At the PBEsol+DMFT at 600 K level, NbMnCl6 in P-31c (double counting: following, kelvin: 600) shows a magnetic-ion contribution to the states at the poorer edge of the DMFT gap (0 if there is no gap or a wide band sets it) of 0.00 %.
According to r²SCAN+DMFT at 600 K, V2Mn3O8 in Cmce (double counting: following, kelvin: 600) has a magnetic-ion contribution to the states at the poorer edge of the DMFT gap (0 if there is no gap or a wide band sets it) of 2 %.
At the r²SCAN+DMFT at 600 K level, CaV2O5 in Pmmn (double counting: following, kelvin: 600) shows a magnetic-ion contribution to the states at the poorer edge of the DMFT gap (0 if there is no gap or a wide band sets it) of 84 %.
At the r²SCAN+DMFT at 600 K with a fixed double counting level, Ti4LiO8 in Cm (double counting: fixed, kelvin: 600) shows a magnetic-ion contribution to the states at the poorer edge of the DMFT gap (0 if there is no gap or a wide band sets it) of 0.00 %.
At the r²SCAN+DMFT at 600 K level, RuCuAg2O4 in P2/m (double counting: following, kelvin: 600) shows a magnetic-ion contribution to the states at the poorer edge of the DMFT gap (0 if there is no gap or a wide band sets it) of 0.00 %.
At the r²SCAN+DMFT at 600 K level, TaNiO4 in I4_1md (double counting: following, kelvin: 600) shows a magnetic-ion contribution to the states at the poorer edge of the DMFT gap (0 if there is no gap or a wide band sets it) of 0.00 %.
According to r²SCAN+DMFT at 600 K, O'3-NiNaO2 (double counting: following, kelvin: 600) has a magnetic-ion contribution to the states at the poorer edge of the DMFT gap (0 if there is no gap or a wide band sets it) of 54 %.
According to r²SCAN+DMFT at 600 K, BaCr2O4 in Pmmn (double counting: following, kelvin: 600) has a magnetic-ion contribution to the states at the poorer edge of the DMFT gap (0 if there is no gap or a wide band sets it) of 80 %.
According to r²SCAN+DMFT at 600 K with a fixed double counting, IrMnSi in Pnma (double counting: fixed, kelvin: 600) has a magnetic-ion contribution to the states at the poorer edge of the DMFT gap (0 if there is no gap or a wide band sets it) of 0.00 %.
At the PBEsol+DMFT at 600 K level, delafossite FeCuO2 (double counting: following, kelvin: 600) shows a magnetic-ion contribution to the states at the poorer edge of the DMFT gap (0 if there is no gap or a wide band sets it) of 5 %.
At the r²SCAN+DMFT at 600 K with a fixed double counting level, B20 MnSi (double counting: fixed, kelvin: 600) shows a magnetic-ion contribution to the states at the poorer edge of the DMFT gap (0 if there is no gap or a wide band sets it) of 0.00 %.
According to PBEsol+DMFT at 600 K, IrFeO4 in I4_1md (double counting: following, kelvin: 600) has a magnetic-ion contribution to the states at the poorer edge of the DMFT gap (0 if there is no gap or a wide band sets it) of 0.00 %.
According to r²SCAN+DMFT at 600 K with a fixed double counting, Cr5Ba5O14 in P-3m1 (double counting: fixed, kelvin: 600) has a magnetic-ion contribution to the states at the poorer edge of the DMFT gap (0 if there is no gap or a wide band sets it) of 0.00 %.
At the r²SCAN+DMFT at 600 K with a fixed double counting level, MnZrSi in Pnma (double counting: fixed, kelvin: 600) shows a magnetic-ion contribution to the states at the poorer edge of the DMFT gap (0 if there is no gap or a wide band sets it) of 0.00 %.